Relaxed structures from a DFT study of Ti(C5Me5)(OMe)3 adsorbed on α-cristobalite SiO2(101) with 4.9 single silanols per nm²

They can include metastable forms and reference structures, such as a clean host or a free molecule. Learned potentials proposed many of the starting structures, and made any amorphous part.

A slab (C13H40O67Si32Ti), relaxed in r2SCAN+rVV10 with the first 40 atoms held:
153
Lattice="12.8567 0 0 -2.0524 12.6918 0 0 0 32" pbc="T T F"
H 7.08 2.814 5
H 3.353 5.987 5
H -0.375 9.16 5
H 8.755 12.333 5
H 1.73 0.184 5.474
H 10.859 3.357 5.474
H 7.132 6.53 5.474
H 3.405 9.703 5.474
O 5.86 1.102 6.332
O 2.133 4.275 6.332
O 11.262 7.448 6.332
O 7.535 10.621 6.332
Si 6.589 2.542 6.355
Si 2.862 5.715 6.355
Si -0.866 8.888 6.355
Si 8.264 12.061 6.355
Si 2.254 0.294 6.843
O 9.267 0.518 6.773
Si 11.383 3.467 6.843
O 5.539 3.691 6.773
Si 7.656 6.64 6.843
O 1.812 6.864 6.773
Si 3.929 9.813 6.843
O 10.941 10.037 6.773
O 0 2.816 6.898
O 9.129 5.989 6.898
O 5.402 9.162 6.898
O 1.675 12.335 6.898
Si 5.232 0.017 7.345
O 2.383 1.84 7.29
Si 1.505 3.19 7.345
O 11.512 5.013 7.29
Si 10.634 6.363 7.345
O 7.785 8.186 7.29
Si 6.907 9.536 7.345
O 4.058 11.358 7.29
O 7.806 2.577 7.414
O 4.078 5.75 7.414
O 0.351 8.923 7.414
O 9.48 12.096 7.414
Si 9.107 1.719 7.849
Si 1.644 8.063 7.848
Si 10.784 11.24 7.848
O 10.407 2.675 7.864
Si 5.377 4.893 7.855
O 6.681 5.845 7.864
O 2.952 9.013 7.866
O -0.775 12.199 7.862
O 5.264 0.652 8.826
O 1.535 3.836 8.822
O 10.654 6.986 8.831
O 6.926 10.156 8.841
O 8.93 1.131 9.344
O 1.374 7.487 9.329
O 10.624 10.667 9.349
O 5.181 4.329 9.358
O 0.059 2.178 10.218
O 5.48 8.485 10.243
O 1.781 11.652 10.237
Si 4.604 0.384 10.268
Si 0.86 3.585 10.258
O 9.194 5.372 10.309
Si 10.001 6.777 10.287
Si 6.275 9.894 10.297
O 3.576 1.584 10.607
O -0.155 4.787 10.606
O 9.017 8.012 10.6
O 5.278 11.116 10.66
Si 1.921 7.657 10.841
Si 9.404 1.361 10.874
Si 5.655 4.521 10.896
O 3.386 6.998 10.932
Si -1.751 10.898 10.877
O 10.873 0.744 11.146
O 7.125 3.9 11.126
O 9.518 2.929 11.23
O 2.075 9.214 11.241
O -0.289 10.274 11.153
O -1.629 12.469 11.236
O 5.759 6.078 11.319
Si 4.883 7.443 11.341
O 5.756 0.399 11.401
Si 12.421 1.135 11.36
O 2.017 3.573 11.39
Si 8.665 4.291 11.399
O 11.176 6.785 11.399
O 7.425 9.881 11.438
Si 1.271 10.606 11.374
Si 3.341 2.715 11.743
O 8.355 0.587 11.829
O 4.608 3.715 11.838
Si -0.375 5.907 11.758
O 0.908 6.887 11.843
Si 8.81 9.105 11.782
O 10.033 10.165 11.827
Si 5.042 12.263 11.781
O -0.207 1.817 12.828
O 4.87 8.146 12.788
O 1.532 11.271 12.843
O 8.816 4.881 12.905
H 0.71 1.805 13.14
O 2.993 1.992 13.165
H 9.708 5.122 13.185
O -0.706 5.18 13.178
O 8.782 8.424 13.238
H 2.447 11.227 13.157
O 4.711 11.635 13.239
H 3.367 1.116 13.308
H -0.44 4.258 13.267
H 7.797 11.591 13.257
H 5.588 8.011 13.447
H 7.978 8.002 13.605
H 5.363 11.078 13.697
H 5.943 5.85 13.992
C 7.694 11.618 14.343
H 7.219 12.562 14.622
O 6.66 7.655 14.676
H 3.916 9.062 14.809
H 10.12 9.551 14.849
O 6.898 10.532 14.771
H 8.69 11.57 14.784
C 6.282 6.305 14.926
H 9.444 6.932 15.202
H 7.133 5.73 15.29
H 5.468 6.268 15.656
H 3.847 10.582 15.73
C 3.919 9.493 15.816
Ti 6.791 9.109 15.904
C 10.232 9.791 15.908
H 10.428 10.858 16.003
C 9.388 6.852 16.29
H 11.124 9.265 16.259
H 3.039 9.128 16.352
H 8.929 5.898 16.545
O 5.078 9.135 16.548
H 10.418 6.825 16.657
C 9.05 9.365 16.716
C 8.663 8.007 16.898
H 9.01 12.108 17.048
H 7.293 12.134 17.431
C 8.196 10.174 17.517
C 8.245 11.659 17.679
H 7.131 5.872 17.807
C 7.579 7.976 17.821
C 7.295 9.315 18.204
C 6.859 6.778 18.345
H 5.776 6.901 18.272
H 8.475 11.922 18.715
H 5.337 9.163 19.05
H 6.012 10.788 19.087
C 6.257 9.731 19.187
H 7.096 6.62 19.401
H 6.609 9.566 20.211
